Compound & Space group & Case & Theory & Remark & Result \\
\hline
alpha′-Ag3In & Pm-3m & Cr substituting for Ag, 1 in 24 & hybrid DFT (HSE06) & - & substitution energy 0.24 eV \\
zincblende indium(III) phosphide & No. 216 & Fe at the In position (Fe_In), 1 in 16 & TM & - & net spin moment of the cell 5 μB; largest spin moment on one atom 3.444 μB \\
Ti₂Co₂NiSi₄ & No. 164 & (11-20) surface plane, 3.8 Å film & hybrid DFT (HSE06) & doubtful: it includes the strain energy of another functional's geometry & surface energy 1.87 J/m2 \\
CuGa₂AsSe₂ & No. 36 & - & DFT (PBEsol) & - & lowest optical phonon at the zone centre (negative if imaginary) 43.29 cm⁻¹ \\